First-principles data

- vapor-phase conversion of NbI5 and Al(CH3)3 into Nb(CH3)I4 and Al(CH3)2I by exchange of ligands: PW6B95-D3(BJ) on a saddle from the learned potential OrbMol-v2 (remark: not checked against measurements; DFT didn't confirm this saddle) transition-state energy without ZPE or thermal corrections vs. the free reactants (singlet route, step 1 of 2) -52.8 kJ mol⁻¹
- homogeneous gas reaction in which Ru(C6H6) oxidatively adds SiH4 to afford RuH(C6H6)(SiH3): PW6B95-D3(BJ) on a saddle from the learned potential OrbMol-v2 (remark: not checked against measurements; DFT didn't confirm this saddle) saddle-point electronic energy on the singlet PES relative to the reactant asymptote 25.6 kJ mol⁻¹
- homogeneous gas reaction in which MoBr4 oxidatively adds SiH4 to afford MoH(SiH3)Br4: PBE0-D3(BJ) on a saddle from the learned potential OrbMol-v2 (remark: not checked against measurements; DFT didn't confirm this saddle) saddle-point electronic energy on the singlet PES relative to the reactant asymptote 84.6 kJ mol⁻¹
- gas-phase reaction HfCl4 + SiH(OSiH3)3 → Hf(Si(OSiH3)3)Cl3 + HCl, second reactant: a molecular model of a hydride; surface modeled: silica: PBE0-D3(BJ) on a saddle from the learned potential OrbMol-v2 (remark: not checked against measurements; DFT didn't confirm this saddle) saddle-point electronic energy on the singlet PES relative to the reactant asymptote 139.9 kJ mol⁻¹
- homogeneous gas reaction MoO2F2 + CH4 → Mo(CH3O)(OH)F2 (addition route): PBE0-D3(BJ) on a saddle from the learned potential OrbMol-v2 (remark: not checked against measurements; DFT didn't confirm this saddle) saddle-point electronic energy on the singlet PES relative to the reactant asymptote 308.9 kJ mol⁻¹
- MoCl5 + Si2H6 → Mo(SiH3)Cl4 + SiH3Cl (silylation, gas phase): PW6B95-D3(BJ) on a saddle from the learned potential OrbMol-v2 (remark: not checked against measurements; DFT didn't confirm this saddle) TS electronic energy relative to isolated reactants (doublet surface) 43.1 kJ mol⁻¹
- homogeneous gas reaction MoO2F2 + CH3OH → Mo(OHCH2O)(OH)F2 (addition route): r2SCAN-D4 on a saddle from the learned potential OrbMol-v2 (remark: not checked against measurements; DFT didn't confirm this saddle) saddle-point electronic energy on the singlet PES relative to the reactant asymptote 256.7 kJ mol⁻¹
- gas-phase oxidative addition Ru(Me-amd)2(CO) + HCl → RuH(Me-amd)2Cl(CO), Me-amd: N,N'-dimethylacetamidinate: PW6B95-D3(BJ) on a saddle from the learned potential OrbMol-v2 (remark: not checked against measurements; DFT didn't confirm this saddle) transition-state energy without ZPE or thermal corrections vs. the free reactants (singlet route, step 2 of 2) -32.3 kJ mol⁻¹
- the gas-phase oxidative addition CoCp(CO) + N2H4 → Co(NH2)2Cp(CO): r2SCAN-D4 on a saddle from the learned potential OrbMol-v2 (remark: not checked against measurements; DFT didn't confirm this saddle) saddle-point electronic energy on the singlet PES relative to the reactant asymptote 75.2 kJ mol⁻¹
- O-atom transfer RuOF4(g) + CO(g) → RuF4(g) + CO2(g): PBE0-D3(BJ) on a saddle from the learned potential OrbMol-v2 (remark: not checked against measurements; DFT didn't confirm this saddle) saddle-point electronic energy on the singlet PES relative to the reactant asymptote 100.4 kJ mol⁻¹, transition-state electronic energy relative to the separated reactants (quintet path) 148.3 kJ/mol
- the gas-phase silylation NbBr5 + Si2H6 → Nb(SiH3)Br4 + SiH3Br: PBE0-D3(BJ) on a saddle from the learned potential OrbMol-v2 (remark: not checked against measurements; DFT didn't confirm this saddle) saddle-point electronic energy on the singlet PES relative to the reactant asymptote 96.1 kJ mol⁻¹
- homogeneous gas reaction in which NiCl2 oxidatively adds NH3 to afford NiH(NH2)Cl2: PBE0-D3(BJ) on a saddle from the learned potential OrbMol-v2 (remark: not checked against measurements; DFT didn't confirm this saddle) transition-state electronic energy relative to the separated reactants (triplet path) 225.7 kJ/mol